{"compound": "HgMg₂S₂Se", "space_group": "#44", "method": "SevenNet-0+D3(BJ) (machine-learned potential)", "formation energy from the elements [eV/atom]": -1.00}
{"compound": "Ga3As2Sb", "space_group": "Cm", "method": "PET-OMAD-S (machine-learned potential)", "formation energy from the elements [eV/atom]": -0.23}
{"compound": "InGa₂AlO₆", "space_group": "#8", "method": "PBEsol+D3(BJ)", "remark": "doubtful: it includes the strain energy of another functional's geometry", "formation energy from the elements [eV/atom]": -2.10}
{"compound": "CdIn2S4", "space_group": "Aem2", "method": "r2SCAN", "formation energy from the elements [eV/atom]": -0.76}
{"compound": "BiSb", "space_group": "#225", "method": "MS2", "formation energy from the elements [eV/atom]": 0.02}
{"compound": "AgCu₅Al₂", "space_group": "#166", "method": "revTPSS", "remark": "doubtful: it includes the strain energy of another functional's geometry", "formation energy from the elements [eV/atom]": -0.12}
{"compound": "2H-SiC", "space_group": "P63mc", "method": "r2SCAN", "remark": "doubtful: it includes the strain energy of another functional's geometry", "formation energy from the elements [eV/atom]": -0.36, "experiment": "SiC (phase not stated): formation enthalpy -65.3 kJ/mol, or -0.338 eV/atom (298 K, marked uncertain)"}
{"compound": "VGe₃", "space_group": "#223", "method": "PBE", "formation energy from the elements [eV/atom]": 0.21}
{"compound": "Mo2ZrN3", "space_group": "P-3m1", "method": "RPBE", "remark": "doubtful: it includes the strain energy of another functional's geometry", "formation energy from the elements [eV/atom]": -0.45}
{"compound": "In₄PAsSb₂", "space_group": "#1", "method": "LDA", "remark": "doubtful: it includes the strain energy of another functional's geometry", "formation energy from the elements [eV/atom]": -0.10}
{"compound": "V3Cr3B", "space_group": "Fd-3m", "method": "PBE", "formation energy from the elements [eV/atom]": -0.06}
{"compound": "NiCoSn₂", "space_group": "#191", "method": "MACE-MPA-0 (machine-learned potential)", "formation energy from the elements [eV/atom]": -0.17}
{"compound": "Mg₂Zn₄SSe₅", "space_group": "#156", "method": "MACE-MPA-0+D3(BJ) (machine-learned potential)", "formation energy from the elements [eV/atom]": -0.88}
{"compound": "InTaCl₈", "space_group": "#3", "method": "PET-OMAD-S (machine-learned potential)", "remark": "doubtful: it includes the strain energy of another functional's geometry", "formation energy from the elements [eV/atom]": -1.23}
{"compound": "Fe₃Co₂Ni", "space_group": "#123", "method": "PW91", "remark": "doubtful: it includes the strain energy of another functional's geometry", "formation energy from the elements [eV/atom]": 0.05}
{"compound": "TaSn₂S₆", "space_group": "#164", "method": "PBE+D3(BJ)", "formation energy from the elements [eV/atom]": -0.72}